First-principles data

AlIn$_{4}$P$_{2}$Sb$_{3}$ [C2, monoclinic] by PBEsol -> bulk modulus B$_{0}$ 54 GPa
(11$\bar{2}$0) CoIrRu$_{2}$ surface [P$\bar{6}$m2, hexagonal], 5.3 Å thick film by PBEsol -> D(E) averaged from about 0.2 eV below to about 0.2 eV above E$_{F}$ 1.577 states/eV per atom, spin polarisation near the Fermi level -4.34 %, max. atomic spin moment m$_{s}$ 1.617 μB
(100) RuTa$_{5}$ surface [C2/m, monoclinic], 9.7 Å thick film by r2SCAN -> D(E) averaged from about 0.2 eV below to about 0.2 eV above E$_{F}$ 0.899 states/eV per atom
Au$_{4}$SrSb [F$\bar{4}$3m, cubic], neutral Sr vacancy defect ($\mathrm{v_{Sr}}$), supercell size: 24 atoms, reference: pure elements by PBEsol -> ΔE$_{f}$ 3.4 eV
(100) ordered AlAs$_{0.2}$Sb$_{0.8}$ surface [Imm2, orthorhombic], 8.6 Å thick film by HSE06 -> electron affinity χ 4.0 eV
Hf$_{5}$N$_{4}$ [R$\bar{3}$m, rhombohedral], Ti atom occupying a Hf lattice site ($\mathrm{Ti_{Hf}}$) (site 1 of 3), 1 in every 20 substituted by r2SCAN -> D(E) averaged from about 0.4 eV below to about 0.4 eV above E$_{F}$ 0.421 states/eV per atom
(10$\bar{1}$0) NiPd$_{2}$Te$_{6}$ surface [P$\bar{3}$1m, trigonal], 6.0 Å thick film by r2SCAN -> workfunction 4.9 eV
zirconium molybdate (ZrMo$_{2}$O$_{8}$) [P$\bar{3}$m1, trigonal], As atom occupying a Mo lattice site ($\mathrm{As_{Mo}}$), with 25% arsenic by rVV10 -> net spin magnetisation per cell 1 μB, max. atomic spin moment m$_{s}$ 0.445 μB
Ba2LaTaO6 [R-3], Ce substituting for Ba, 12.5% Ce by HISS (remark: doubtful) -> calculated maximum bandgap in the neighbourhood of the Fermi energy 3.726 eV, net spin magnetisation per cell 2 μB
B19 PtTi, Zr atom occupying a Ti lattice site ($\mathrm{Zr_{Ti}}$), with 25% zirconium by HSEsol -> D(E) averaged from about 0.4 eV below to about 0.4 eV above E$_{F}$ 0.596 states/eV per atom
HfScMg [P4/nmm, tetragonal] by HSE06 (remark: doubtful: it includes the strain energy of another functional's geometry) -> E$_{form}$ 0.0 eV per atom
WZrPdSe$_{6}$, neutral W antisite on the Se site ($\mathrm{W_{Se}}$) (site 6 of 6) in a sheet, supercell of 27 atoms by r2SCAN+SOC -> D(E) averaged from about 0.4 eV below to about 0.4 eV above E$_{F}$ 0.293 states/eV per atom
(0001) RhBa$_{3}$C$_{3}$N$_{3}$ surface [P6$_{3}$/m, hexagonal], 5.7 Å thick film by HISS -> ionization potential (IP) 1.9 eV
orthorhombic potassium niobate, Cd atom occupying a K lattice site ($\mathrm{Cd_{K}}$), 1 in every 6 substituted by r2SCAN (remark: doubtful: the result may have an error that comes from the set-up or the analysis) -> ⟨d⟩ from the doped site to its 12 NNs 2.791 angstrom
(110) InV$_{2}$ surface [I4/mmm, tetragonal], 6.7 Å thick film by PET-OMAD-S (machine-learned potential) -> E$_{surf}$ 1.8 J/m²
Mn3SnGe2 [P6/mmm], Cd substituting for Sn, 1 in 6 by AM05 -> D(E) averaged from about 0.4 eV below to about 0.4 eV above E$_{F}$ 0.682 states/eV per atom, spin polarisation near the Fermi level -19.65 %, net spin magnetisation per cell 36.44 μB, max. atomic spin moment m$_{s}$ 2.268 μB
Zn$_{5}$CdSeTe$_{5}$ [P3m1, trigonal], Sb atom occupying a Se lattice site ($\mathrm{Sb_{Se}}$), 1 in every 4 substituted by r2SCAN -> unit-cell edge length a 4.318 angstrom, unit cell dimension c 21.45 angstrom, ⟨d⟩ from the doped site to its 4 NNs 2.703 angstrom, relative change in volume per atom 0.757 %
Ga$_{3}$In$_{5}$Te$_{4}$Se$_{4}$ [Cm, monoclinic] by HSE12s -> calculated direct band gap 0.895 eV, reciprocal of the direction-averaged inverse hole effective mass 0.342 m_e
(11$\bar{2}$0) Cu$_{3}$Ag$_{2}$Pt surface [R3m, rhombohedral], 6.8 Å thick film by HSE06 (remark: doubtful: it includes the strain energy of another functional's geometry) -> E$_{surf}$ 1.3 J/m²
(110) AuSr$_{2}$Sb surface [Fm$\bar{3}$m, cubic], 13.7 Å thick film by r2SCAN -> calculated direct band gap 0.624 eV
(110) ordered LaSe$_{0.8}$S$_{0.2}$ surface [I4/mmm, tetragonal], 12.0 Å thick film by r2SCAN -> average distance from each atom to its closest neighbor 2.961 angstrom, z$_{max}$ − z$_{min}$ of the slab's atomic positions 9.504 angstrom, smallest interatomic separation 2.834 angstrom
BaZnGa [P63/mmc], Cs substituting for Ba, 1 in 8 by HISS -> D(E) averaged from about 0.4 eV below to about 0.4 eV above E$_{F}$ 0.693 states/eV per atom
SnAgNb$_{4}$C$_{2}$ [P$\bar{6}$m2, hexagonal] by PET-MAD-S 1.6 (machine-learned potential) -> mean atomic volume 15 Å³/atom
AgSrP [P6$_{3}$/mmc, hexagonal], As atom occupying a P lattice site ($\mathrm{As_{P}}$), 1 in every 8 substituted by PBEsol -> calculated energy gap between occupied and unoccupied states 0.147 eV